Calculated properties

Compound	System	Theory	Remark	In solution energy with bixbyite In2O3 as the In source and monoclinic HfO2 as the sink [eV per In]
freestanding Hf0.5Zr0.5O2 membrane with (001) faces and 6 cation layers, derived from the polar oIII polymorph (Pca2_1)	polarization along c, alternating Hf and Zr planes, 1×2 surface cell, 2 × (OH⁻ on +P, H⁺ on −P), 2 In on Hf sites and 1 O vacancy per 53 Å² cell, dopants in the surface cation layer on the +P side	one-shot HSE06 on r2SCAN+rVV10 orbitals and geometries	not checked against measurements; includes a lasting rearrangement of the host	-0.007